DFT results

Q: What does r2SCAN+D3(BJ) give for the CuV3(010) surface in Cmmm, orthorhombic (3.9 Å film)?
A: The work function is 4.3 eV.

Q: What does HSEsol give for BiAlCa2O6 in P21/c, monoclinic?
A: The calculated smallest direct gap is 3.451 eV.

Q: What does DFT-HSE06 give for Lu substituting for Y in ThSi2-type YSi2 in I41/amd (1 in 10)?
A: The density of states within about 0.4 eV of the Fermi level is 0.336 states/eV per atom.

Q: What does DFT-HSE06 give for a neutral vacancy on the Rh sublattice (VRh) (next to 6 Ga, 6 Rh and 2 Sc) in Ga5Rh6Sc in C2/m, monoclinic (36-atom cell, from the pure elements) (remark: doubtful: it includes the strain energy of another functional's geometry)?
A: The defect formation energy is 1.9 eV.

Task: estimate the DFT-r2SCAN result for a neutral vacancy on the Rb sublattice (VRb) (site 3 of 3) in Cu2KRb3P2 in Pm, monoclinic (32-atom cell) (remark: doubtful: the moment doesn't fit the electron count, so bands are partly filled on this k-mesh).
Answer: net spin moment of the cell 0.512 μB and largest spin moment on one atom 0.061 μB

Task: estimate the LDA (VWN) result for a neutral Al-on-Sc antisite defect (AlSc) in Al5Mn2Sc in I4/mmm, tetragonal (32-atom cell).
Answer: density of states within about 0.4 eV of the Fermi level 0.578 states/eV per atom, spin polarisation near the Fermi level -18.68 %, net spin moment of the cell 18.55 μB and largest spin moment on one atom 2.382 μB

Q: What does DFT-r2SCAN give for a neutral P vacancy (site 1 of 4) in In7GaP4As4 in R3m (48-atom cell)?
A: The largest spin moment on one atom is 0.086 μB.

Q: What does r2SCAN-L give for B-site Si (SiB) (site 3 of 4) in Al4B4N7P in Pm, monoclinic (25% Si)?
A: The density of states within about 0.4 eV of the Fermi level is 0.084 states/eV per atom.

Task: estimate the LMBJ result for Mo-site W (WMo) (site 1 of 2) in α-MoNiO4 (1 in 4).
Answer: net spin moment of the cell 8 μB and largest spin moment on one atom 1.825 μB

Q: What does r2SCAN+SOC give for the ZnMg2Ba3(110) surface in P4/mmm, tetragonal (11.6 Å film) (remark: doubtful: it includes the strain energy of another functional's geometry)?
A: The surface energy is 0.4 J/m².

Task: estimate the OFR2 result for a neutral Zr-on-La antisite in La2ZrPd9 in P4/mmm (24-atom cell).
Answer: density of states within about 0.4 eV of the Fermi level 0.183 states/eV per atom

Q: What does DFT-r2SCAN give for the PtRh2(001) surface in I4/mmm, tetragonal (11.5 Å film)?
A: The density of states within about 0.2 eV of the Fermi level is 1.769 states/eV per atom.

Task: estimate the DFT-r2SCAN result for O-site Cl (ClO) (site 1 of 2) in TaCa2Na3O6 in Fddd, orthorhombic (1 in 12).
Answer: net spin moment of the cell 1 μB

Task: estimate the DFT-r2SCAN result for Y8Si3Ge5O28 in P1 (remark: doubtful: the cell isn't fully relaxed).
Answer: energy of formation -3.1 eV per atom

Task: estimate the rev-vdW-DF2 result for a neutral Ba vacancy in BaCu2Al3 in Cmcm (24-atom cell).
Answer: density of states within about 0.4 eV of the Fermi level 0.333 states/eV per atom

Q: What does r2SCAN+SOC give for Hf substituting for Ti (site 2 of 2) in Ti2MoAl5 in P4/mmm (1 in 8)?
A: The density of states within about 0.4 eV of the Fermi level is 0.609 states/eV per atom.

Q: What does DFT-r2SCAN give for Pt3Fe2Mo in P4/mmm, tetragonal (remark: without LO-TO splitting)?
A: The top optical phonon is 252 cm⁻¹.

Q: What does DFT-r2SCAN give for the Ni2Sr2As2N(010) surface in C2/m, monoclinic (5.9 Å film)?
A: The surface energy is 1.1 J/m².

Task: estimate the SOGGA result for In2Al3P3As2 in Cm.
Answer: calculated smallest direct gap 1.335 eV

Task: estimate the mBJ result for Li2CdSiO4 in Pmn21.
Answer: calculated widest gap near the Fermi level 5.025 eV and calculated gap between filled and empty levels 5.025 eV

Task: estimate the MVS result for the RuAsSe(110) surface in P21/c, monoclinic (8.2 Å film).
Answer: ionization potential 5.2 eV

Q: What does HISS give for the Ga4InP5(11-20) surface in R3m, rhombohedral (5.9 Å film)?
A: The calculated band gap is 1.4 eV.

Task: estimate the DFT-r2SCAN result for a neutral vacancy on the Rh sublattice (VRh) in Al2Rh4FeMn in P4/mmm, tetragonal (32-atom cell).
Answer: density of states within about 0.4 eV of the Fermi level 0.301 states/eV per atom, spin polarisation near the Fermi level 27.58 %, net spin moment of the cell 34.11 μB and largest spin moment on one atom 3.878 μB

Q: What does HSEsol give for Bi6Se2S4Te3 in Cm?
A: The calculated band gap is 1.0 eV.

Task: estimate the HSEsol result for the β-CdUO4(010) surface (14.1 Å film).
Answer: electron affinity 4.0 eV

Task: estimate the vdW-DF-C09 result for Sr-site Y (YSr) (16-fold site) in Ga9Sr5 in R-3m, rhombohedral (1 in 10).
Answer: density of states within about 0.4 eV of the Fermi level 0.394 states/eV per atom

Q: What does DFT (LDA) give for Ni-site Pt (PtNi) (site 2 of 2) in Ni4RuSi10 in C2/m, monoclinic (1 in 12)?
A: The density of states within about 0.4 eV of the Fermi level is 0.268 states/eV per atom.

Task: estimate the DFT-HSE06 result for Hf6ZrN7 in C2/m.
Answer: density of states within about 0.4 eV of the Fermi level 0.267 states/eV per atom

Task: estimate the DFT-PBEsol result for a film, in (11-20) orientation, of Cu3Sr (about 10 Å thick, with Au for the outermost Cu).
Answer: mean distance to the nearest neighbour 2.616 Å, height between the outermost atoms 8.907 Å and distance from a replaced site to the nearest atom of the rest of the film 2.547 Å

Task: estimate the PBEsol+DMFT result for CrRbCs2F6 in Fm-3m, cubic.
Answer: largest lasting moment of a d shell in the paramagnet 2.927 μB and largest instantaneous moment of a d shell 3.010 μB

Q: What does DFT-r2SCAN give for a neutral Ti vacancy (site 1 of 3) in TiCu2Al in P4mm (48-atom cell)?
A: The density of states within about 0.4 eV of the Fermi level is 0.386 states/eV per atom.

Q: What does DFT-HSE06 give for CdZn3Se2Te2 in R3m?
A: The lattice constant a is 4.269 Å and the lattice constant c is 41.81 Å.